adsorbate-free Ru (0001) facet, surface Ru atom (bonded to 9 Ru, and to C of the adsorbate; level with the adsorbate-free surface's top heavy atom; one of 2 alike) beside intact adsorbed hexafluorobutadiene, adsorbate coverage of 0.99 per nm² by r2SCAN+rVV10 → shortest bond length Ru-Ru 2.59 Å, longest bond length Ru-Ru 2.75 Å, bond length Ru-C (to the adsorbate) 2.15 Å